Computed values

Task: estimate the r2SCAN+rVV10 result for ordered Hg0.75Cd0.25Te in P-43m.
Answer: PDOS(EF) of mercury 5d orbitals per eV per atom of Hg 0.00, PDOS(EF) of cadmium 4d orbitals per eV per atom of Cd 0.00, PDOS(EF) of tellurium 5s orbitals per eV per atom of Te 0.00 and PDOS(EF) of tellurium 5p orbitals per eV per atom of Te 0.004

Task: estimate the r2SCAN result for Ga3In2Zn2 in C2/m.
Answer: PDOS(EF) of zinc 3d orbitals per eV per atom of Zn 0.011, PDOS(EF) of indium 5s orbitals per eV per atom of In 0.13, PDOS(EF) of indium 5p orbitals per eV per atom of In 0.29, PDOS(EF) of gallium 4s orbitals per eV per atom of Ga 0.11 and PDOS(EF) of gallium 4p orbitals per eV per atom of Ga 0.30

Q: What does r2SCAN give for Zn3Rh2La2 in C2/m?
A: The PDOS(EF) of lanthanum 5d orbitals per eV per atom of La is 0.62, the PDOS(EF) of lanthanum 4f orbitals per eV per atom of La is 0.078, the PDOS(EF) of rhodium 4d orbitals per eV per atom of Rh is 0.34 and the PDOS(EF) of zinc 3d orbitals per eV per atom of Zn is 0.009.

Task: estimate the r2SCAN+rVV10 result for AgBa2As3 in Fmmm.
Answer: PDOS(EF) of barium 5d orbitals per eV per atom of Ba 0.16, PDOS(EF) of silver 4d orbitals per eV per atom of Ag 0.029, PDOS(EF) of arsenic 4s orbitals per eV per atom of As 0.043 and PDOS(EF) of arsenic 4p orbitals per eV per atom of As 0.36

Task: estimate the r2SCAN result for Zn6AuNi5 in Cmmm.
Answer: PDOS(EF) of nickel 3d orbitals per eV per atom of Ni 0.31, PDOS(EF) of gold 5d orbitals per eV per atom of Au 0.041 and PDOS(EF) of zinc 3d orbitals per eV per atom of Zn 0.008

Q: What does r2SCAN give for Mg3NiRu2Sn3 in P-62m?
A: The PDOS(EF) of nickel 3d orbitals per eV per atom of Ni is 0.32, the PDOS(EF) of ruthenium 4d orbitals per eV per atom of Ru is 0.85, the PDOS(EF) of tin 5s orbitals per eV per atom of Sn is 0.044 and the PDOS(EF) of tin 5p orbitals per eV per atom of Sn is 0.38.

Task: estimate the r2SCAN result for Au5Cu in Cmmm.
Answer: PDOS(EF) of copper 3d orbitals per eV per atom of Cu 0.092 and PDOS(EF) of gold 5d orbitals per eV per atom of Au 0.090

Task: estimate the r2SCAN result for Cu5Pt5La2 in Pmmm.
Answer: PDOS(EF) of lanthanum 5d orbitals per eV per atom of La 0.53, PDOS(EF) of lanthanum 4f orbitals per eV per atom of La 0.057, PDOS(EF) of platinum 5d orbitals per eV per atom of Pt 0.28 and PDOS(EF) of copper 3d orbitals per eV per atom of Cu 0.11

Task: estimate the r2SCAN result for VNi4Zn3 in P4/mmm.
Answer: PDOS(EF) of vanadium 3d orbitals per eV per atom of V 1.36, PDOS(EF) of nickel 3d orbitals per eV per atom of Ni 0.47 and PDOS(EF) of zinc 3d orbitals per eV per atom of Zn 0.011

Task: estimate the r2SCAN result for CoMgGe in P4/nmm.
Answer: PDOS(EF) of cobalt 3d orbitals per eV per atom of Co 0.61, PDOS(EF) of germanium 4s orbitals per eV per atom of Ge 0.045 and PDOS(EF) of germanium 4p orbitals per eV per atom of Ge 0.37

Q: What does r2SCAN give for Rh4Ru in I4/m?
A: The PDOS(EF) of ruthenium 4d orbitals per eV per atom of Ru is 1.26 and the PDOS(EF) of rhodium 4d orbitals per eV per atom of Rh is 1.14.

Task: estimate the r2SCAN result for ordered Y3CSe0.5S1.5 in C2/m.
Answer: PDOS(EF) of yttrium 4d orbitals per eV per atom of Y 0.46, PDOS(EF) of carbon 2p orbitals per eV per atom of C 0.067, PDOS(EF) of selenium 4p orbitals per eV per atom of Se 0.066 and PDOS(EF) of sulfur 3p orbitals per eV per atom of S 0.046

Q: What does r2SCAN give for Mo6V in R-3m?
A: The PDOS(EF) of vanadium 3d orbitals per eV per atom of V is 0.62 and the PDOS(EF) of molybdenum 4d orbitals per eV per atom of Mo is 0.39.

Task: estimate the r2SCAN+rVV10 result for Al2LaBa2As4 in C2/m.
Answer: PDOS(EF) of barium 5d orbitals per eV per atom of Ba 0.75, PDOS(EF) of lanthanum 5d orbitals per eV per atom of La 0.93, PDOS(EF) of lanthanum 4f orbitals per eV per atom of La 0.075, PDOS(EF) of aluminum 3p orbitals per eV per atom of Al 0.17, PDOS(EF) of arsenic 4s orbitals per eV per atom of As 0.023 and PDOS(EF) of arsenic 4p orbitals per eV per atom of As 0.077

Q: What does r2SCAN give for Bi2NiMg4 in I4/mcm?
A: The PDOS(EF) of nickel 3d orbitals per eV per atom of Ni is 0.37, the PDOS(EF) of bismuth 6s orbitals per eV per atom of Bi is 0.012 and the PDOS(EF) of bismuth 6p orbitals per eV per atom of Bi is 0.90.

Task: estimate the r2SCAN result for ordered Hf0.5Ti0.5Sb0.5As0.5 in P-3m1.
Answer: PDOS(EF) of hafnium 5d orbitals per eV per atom of Hf 0.52, PDOS(EF) of titanium 3d orbitals per eV per atom of Ti 0.65, PDOS(EF) of antimony 5s orbitals per eV per atom of Sb 0.005, PDOS(EF) of antimony 5p orbitals per eV per atom of Sb 0.048, PDOS(EF) of arsenic 4s orbitals per eV per atom of As 0.001 and PDOS(EF) of arsenic 4p orbitals per eV per atom of As 0.026

Q: What does r2SCAN give for Ag2Au2Zn3 in C2/m?
A: The PDOS(EF) of silver 4d orbitals per eV per atom of Ag is 0.041, the PDOS(EF) of gold 5d orbitals per eV per atom of Au is 0.059 and the PDOS(EF) of zinc 3d orbitals per eV per atom of Zn is 0.005.

Q: What does r2SCAN give for Sn3InLa5 in P6_3/mcm?
A: The PDOS(EF) of lanthanum 5d orbitals per eV per atom of La is 0.93, the PDOS(EF) of lanthanum 4f orbitals per eV per atom of La is 0.098, the PDOS(EF) of indium 5s orbitals per eV per atom of In is 0.021, the PDOS(EF) of indium 5p orbitals per eV per atom of In is 0.65, the PDOS(EF) of tin 5s orbitals per eV per atom of Sn is 0.015 and the PDOS(EF) of tin 5p orbitals per eV per atom of Sn is 0.31.

Q: What does r2SCAN give for Ir2EuB2 in Fddd?
A: The PDOS(EF) of europium 5d orbitals per eV per atom of Eu is 0.15, the PDOS(EF) of europium 4f orbitals per eV per atom of Eu is 1.09, the PDOS(EF) of iridium 5d orbitals per eV per atom of Ir is 0.14 and the PDOS(EF) of boron 2p orbitals per eV per atom of B is 0.093.

Task: estimate the r2SCAN result for ZrLaBa2O6 in C2/m.
Answer: PDOS(EF) of barium 5d orbitals per eV per atom of Ba 0.049, PDOS(EF) of lanthanum 5d orbitals per eV per atom of La 0.027, PDOS(EF) of lanthanum 4f orbitals per eV per atom of La 0.12, PDOS(EF) of zirconium 4d orbitals per eV per atom of Zr 0.018 and PDOS(EF) of oxygen 2p orbitals per eV per atom of O 1.00

Q: What does r2SCAN give for Sn2Rh3Sc in P-3m1?
A: The PDOS(EF) of scandium 3d orbitals per eV per atom of Sc is 0.34, the PDOS(EF) of rhodium 4d orbitals per eV per atom of Rh is 0.77, the PDOS(EF) of tin 5s orbitals per eV per atom of Sn is 0.056 and the PDOS(EF) of tin 5p orbitals per eV per atom of Sn is 0.32.

Q: What does r2SCAN give for AuRh2La2Si3 in Amm2?
A: The PDOS(EF) of lanthanum 5d orbitals per eV per atom of La is 0.90, the PDOS(EF) of lanthanum 4f orbitals per eV per atom of La is 0.079, the PDOS(EF) of rhodium 4d orbitals per eV per atom of Rh is 0.37, the PDOS(EF) of gold 5d orbitals per eV per atom of Au is 0.070 and the PDOS(EF) of silicon 3p orbitals per eV per atom of Si is 0.25.

Task: estimate the r2SCAN+rVV10 result for Rb4OCl in C2/c.
Answer: PDOS(EF) of oxygen 2p orbitals per eV per atom of O 0.089 and PDOS(EF) of chlorine 3p orbitals per eV per atom of Cl 0.033

Task: estimate the r2SCAN result for Ga2Rh3W in P4/mmm.
Answer: PDOS(EF) of tungsten 5d orbitals per eV per atom of W 0.79, PDOS(EF) of rhodium 4d orbitals per eV per atom of Rh 0.46, PDOS(EF) of gallium 4s orbitals per eV per atom of Ga 0.027 and PDOS(EF) of gallium 4p orbitals per eV per atom of Ga 0.14